At the r²SCAN level, calcium-ferrite-type CaGa₂O₄ shows a lightest principal electron mass of 0.29 m₀, an electron effective mass in the heaviest direction of 0.37 m₀, a m*_DOS,e of 0.32 m₀, an interband spacing to the next-higher band at the electron band edge of 1.39 eV, a minimum energy separation to the next conduction band for states near the CBM of 1.20 eV and a magnitude of the exchange splitting of the conduction band edge of 0.00 eV.
At the r²SCAN level, Tl₂Si₂O₅ (Pbcn) shows a lightest principal electron mass of 0.43 m₀, an electron effective mass in the heaviest direction of 1.07 m₀, an interband spacing to the next-higher band at the electron band edge of 0.04 eV, a minimum energy separation to the next conduction band for states near the CBM of 0.00 eV, a magnitude of the exchange splitting of the conduction band edge of 0.00 eV and a smallest principal effective mass of holes of 1.58 m₀.
At the r2SCAN+rVV10 level, KNbS₂ (P6₃/mmc) shows a lightest principal electron mass of 0.59 m₀, an electron effective mass in the heaviest direction of 1.26 m₀, an interband spacing to the next-higher band at the electron band edge of 0.53 eV, a minimum energy separation to the next conduction band for states near the CBM of 0.00 eV, a magnitude of the exchange splitting of the conduction band edge of 0.00 eV and a smallest principal effective mass of holes of 0.40 m₀.
At the r2SCAN+rVV10 level, GaAlSi₂As₂ (P6₃mc) shows a lightest principal electron mass of 0.28 m₀, an electron effective mass in the heaviest direction of 0.87 m₀, an interband spacing to the next-higher band at the electron band edge of 0.18 eV, a minimum energy separation to the next conduction band for states near the CBM of 0.00 eV, a magnitude of the exchange splitting of the conduction band edge of 0.00 eV and a smallest principal effective mass of holes of 0.52 m₀.
At the r2SCAN+rVV10 level, orthorhombic BiSbSe₃ shows a lightest principal electron mass of 0.29 m₀, an electron effective mass in the heaviest direction of 0.67 m₀, an interband spacing to the next-higher band at the electron band edge of 0.51 eV, a minimum energy separation to the next conduction band for states near the CBM of 0.30 eV, a magnitude of the exchange splitting of the conduction band edge of 0.00 eV and a smallest principal effective mass of holes of 0.90 m₀.
According to r²SCAN, TlInF6 (R-3) has a lightest principal electron mass of 0.50 m₀, an electron effective mass in the heaviest direction of 0.58 m₀, a m*_DOS,e of 0.54 m₀, a magnitude of the exchange splitting of the conduction band edge of 0.00 eV, a smallest principal effective mass of holes of 1.98 m₀ and a highest hole effective mass in any crystal direction of 3.10 m₀.